First-principles data

monoclinic AgBS2(0 0 1) surface in C2/c, film thickness 11.6 Å by PBEsol+D3(BJ) (remark: doubtful: it includes the strain energy of another functional's geometry) => surface energy γ 0.61 J m⁻²
triclinic manganese bismuth vanadium oxide MnBiVO5 in P-1 by PBEsol+DMFT => maximum dynamically screened moment of a d shell in the paramagnetic state 4.822 μ_B, maximum instantaneous local moment of a d shell 4.841 μ_B
BaLaAgS3 in P21/m, neutral S-on-Ag antisite, 24-atom cell by PBEsol+D3(BJ) (remark: doubtful: the moment doesn't fit the electron count, so bands are partly filled on this k-mesh) => total magnetic moment per cell 0.851 μ_B, largest single-site spin moment (m_max) 0.257 μ_B
tetragonal intermetallic TiPtNiZn in I-4m2, neutral Pt-site vacancy, supercell size: 32 atoms by BEEF-vdW (remark: doubtful: the average over energy may be far from the value at the Fermi level itself, and can even change the other way) => near-Fermi-level density of states (DOS, window half-width ≈ 0.4 eV) 0.610 states/eV per atom
Hf5Ta2C7 in P-1, neutral Ta-on-Hf antisite (site 2 of 3), 28-atom cell, from the pure elements by DFT (PBEsol) => formation enthalpy 0.64 eV
orthorhombic intermetallic LaScCu4 in Cmmm, Ni incorporated on the Cu sublattice, 1 in every 16 substituted by N12 (remark: doubtful: it includes the strain energy of another functional's geometry) => substitutional energy -0.34 eV
Y3Au2Zn in P4/mmm, (110) surface, 5.0 Å film by DFT (PBEsol) => near-Fermi-level density of states (DOS, window half-width ≈ 0.2 eV) 1.151 states/eV per atom
Sc2AlSi2 in P4/mbm, (100) surface, 9.8 Å film by DFT (r2SCAN) => surface energy γ 1.55 J m⁻²
orthorhombic intermetallic Mn2Co3PtNi2 in Cmmm by AM05 => near-Fermi-level density of states (DOS, window half-width ≈ 0.4 eV) 1.525 states/eV per atom, near-E_F spin polarization -12.03 %, largest single-site spin moment (m_max) 3.050 μ_B
hexagonal V4ZnGeC2(11-20) surface in P-6m2, film thickness 7.3 Å by DFT-LDA => work function Φ 3.86 eV
monoclinic zinc tungstate (ZnWO4) in P2_1/c, (0 0 1) surface, film thickness 10.3 Å by HISS (remark: doubtful: it includes the strain energy of another functional's geometry) => surface energy γ 0.66 J m⁻²
cubic intermetallic ScZrZn2 in Fm-3m by DFT (PBEsol) => lowest optical phonon frequency at Γ (imaginary shown as negative) 138.9 cm-1
matlockite-type gadolinium oxychloride, Br incorporated on the Cl sublattice, 1 in every 8 substituted by hybrid DFT (HSE06) => substitutional energy 0.55 eV
LaZrTaN3 in P21/m by DFT (r2SCAN) => cell length a 5.803 Å, cell parameter along the b axis 3.317 Å, c-axis lattice parameter 8.566 Å
hexagonal barium gold phosphide BaAuP in P6_3/mmc, Sn incorporated on the P sublattice, 25% Sn doping by DFT (r2SCAN) => cell length a 4.511 Å, c-axis lattice parameter 9.351 Å, average distance from the dopant site to its 3 nearest neighbors 2.604 Å, per-atom volume change ΔV/V_0 6.510 %
Na5AuCl4 in C2/m by SOGGA => formation energy from the elements -1.38 eV per atom
RuNi2Cu2Al5 in P4/mmm, (110) surface, 6.3 Å film by DFT (PBEsol) => near-Fermi-level density of states (DOS, window half-width ≈ 0.2 eV) 0.508 states/eV per atom
rhombohedral intermetallic CaIrGaAl(11-20) surface in R3m, film thickness 12.8 Å by r2SCAN+SOC => near-Fermi-level density of states (DOS, window half-width ≈ 0.2 eV) 0.431 states/eV per atom
monoclinic manganese iron boride MnFe7B8 in Cm by DFT (PBEsol) => near-Fermi-level density of states (DOS, window half-width ≈ 0.4 eV) 0.740 states/eV per atom, near-E_F spin polarization -62.40 %, largest single-site spin moment (m_max) 1.661 μ_B, energy relative to the composition-weighted average of MnB and FeB in their Pnma forms -2.578 meV per atom
tetragonal intermetallic Ti5Ni3(1 1 0) surface in P4/mmm, film thickness 8.4 Å by HISS => work function Φ 3.99 eV
tetragonal cadmium(II) oxide (CdO) in I4/m, (1 0 0) surface, film thickness 9.0 Å by hybrid DFT (HSE06) => calculated bandgap energy 1.43 eV [lab value: bulk CdO (Fm-3m): optical gap = 2.5 eV (direct)]
rhombohedral intermetallic Ir2CuAl4 in R-3m, neutral Cu-site vacancy, supercell size: 49 atoms by TASK => near-Fermi-level density of states (DOS, window half-width ≈ 0.4 eV) 0.241 states/eV per atom
monoclinic lithium manganese bromide Li2MnBr5 in Cm, Ge incorporated on the Mn sublattice, 1 in every 4 substituted by DFT (PBEsol) => substitutional energy 0.89 eV
rhombohedral hafnium tantalum tungsten carbide Hf2Ta2WC5 in R-3m, neutral C-site vacancy (next to 3 Ta and 3 W), 40-atom supercell, elemental reference states by DFT (PBEsol) => formation enthalpy -0.40 eV